Q: What does r2SCAN meta-GGA give for the In_Hf–Lu_Hf complex in baddeleyite-type hafnia (net magnetization 0 μB (q = 0), 1 μB (q = -1)) (remark: one charge is never the lowest (negative U); from an extrapolated curve; such values missed their lab check)?
A: The lattice relaxation energy in charge state 0, starting from the relaxed structure of charge state -1 is 2.79 eV.

Q: What does HSE06 hybrid DFT give for Li on Al's site in α-Al2O3 (space group R-3c) (net spin 2 μB at charge +2 and 1 μB at charge +1) (remark: from an extrapolated curve; such values missed their lab check)?
A: The lattice relaxation energy in charge state +2, starting from the relaxed structure of charge state +1 is 1.22 eV and the mean number of phonons emitted (Huang–Rhys factor) on relaxing in charge state +2 from the charge +1 geometry is 18.

Q: What does DD-r2SCAN give for the F_O–Mg_Si complex in α-quartz silicon dioxide (net magnetization 1 μB (q = +2), 0 μB (q = +1)) (remark: it has rearranged away from the named sites; such values missed their lab check)?
A: The lattice relaxation energy in charge state +2, starting from the relaxed structure of charge state +1 is 1.64 eV, the mean number of phonons emitted (Huang–Rhys factor) on relaxing in charge state +2 from the charge +1 geometry is 36, the accepting-mode phonon energy ħΩ for charge state +2, along the +2/+1 configuration coordinate is 40 meV, the lattice relaxation energy in charge state +1, starting from the relaxed structure of charge state +2 is 1.78 eV, the mean number of phonons emitted (Huang–Rhys factor) on relaxing in charge state +1 from the charge +2 geometry is 33 and the accepting-mode phonon energy ħΩ for charge state +1, along the +2/+1 configuration coordinate is 47 meV.

Q: What does HISS give for the Al_Si–C_i complex in silicon (total magnetic moment 1 μB for q = 0 and 0 μB for q = -1, metastable configuration at q = 0) (remark: such values missed their lab check)?
A: The lattice relaxation energy in charge state 0, starting from the relaxed structure of charge state -1 is 0.13 eV, the mean number of phonons emitted (Huang–Rhys factor) on relaxing in charge state 0 from the charge -1 geometry is 3.9, the accepting-mode phonon energy ħΩ for charge state 0, along the 0/-1 configuration coordinate is 34 meV, the lattice relaxation energy in charge state -1, starting from the relaxed structure of charge state 0 is 0.13 eV, the mean number of phonons emitted (Huang–Rhys factor) on relaxing in charge state -1 from the charge 0 geometry is 3.8 and the accepting-mode phonon energy ħΩ for charge state -1, along the 0/-1 configuration coordinate is 35 meV.